Calculated properties

At the r2SCAN on HSE06 geometries level, Ta on Al's site in α-Al2O3 (R-3c) (charge -1, spin 3/2, about C3 symmetry, nucleus: Al with 6 O at 1.79 to 2.01 Å, 3.24 Å from the atom with the most spin, mean of 3 alike) shows a ²⁷Al quadrupolar coupling constant of -4.99 MHz and an integrated spin magnetization in the atom's Voronoi volume of 0.007 electrons. According to PBEsol on HSE06 geometries, the Ir_{Al} defect in wurtzite AlN (P63mc, no. 186) (charge 0, spin 1, about C3v symmetry, nucleus: Al with 4 N at 1.88 to 1.91 Å, 3.21 Å from the atom with the most spin, mean of 3 alike) has a ²⁷Al quadrupolar coupling constant of 2.73 MHz and an integrated spin magnetization in the atom's Voronoi volume of 0.005 electrons.